First-principles data

| Crystal | Symmetry | Case | Functional | Remark | Result |
|---|---|---|---|---|---|
| BaSrBi2O6 (barium strontium bismuth oxide) | Cm | - | DFT (LDA) | doubtful: it includes the strain energy of another functional's geometry | energy of formation -2.19 eV per atom |
| Sn2SeO5 | P-42_1c | - | DFT-PBEsol | - | elastic constant C13 14.24 GPa; elastic constant C33 61.86 GPa; elastic constant C44 14.39 GPa; Poisson's ratio (Hill average) 0.204; longitudinal speed of sound in a polycrystal 2.630 km/s; transverse speed of sound in a polycrystal 1.603 km/s |
| TiIrCo4 | F-43m | +2.4% uniaxial strain along [001], other dimensions held | DFT (r2SCAN) | doubtful | net moment 1.17 μB per atom |
| RbCrTeO6 | P312 | pressurized to 5 GPa | LAK | - | net moment 0.11 μB per atom |
| CuGePSe | R3m | +0.75% equibiaxial strain in (10-10) | SevenNet-l3i5 (machine-learned potential) | - | energy relative to the unstrained cell 0.700 meV/atom; mean in-plane stress, positive in tension 0.711 GPa |
| NbFe2Au8 | C2/m | on the lattice of NbFe2Pd8 | DFT-PBEsol | - | density of states within about 0.4 eV of the Fermi level 0.557 states/eV per atom; spin polarisation near the Fermi level -35.81 %; largest spin moment on one atom 2.751 μB |
| SrBaO4 (strontium barium oxide) | C2/m | - | DFT (r2SCAN) | - | bulk modulus 81 GPa |
| MnB4 (manganese boride) | Immm | +2.4% equibiaxial strain in (100) | DFT-PBEsol | - | density of states within about 0.2 eV of the Fermi level 0.175 states/eV per atom; spin polarisation near the Fermi level -1.55 %; largest spin moment on one atom 0.533 μB; energy relative to the unstrained cell 19.19 meV/atom; mean in-plane stress, positive in tension 17.12 GPa |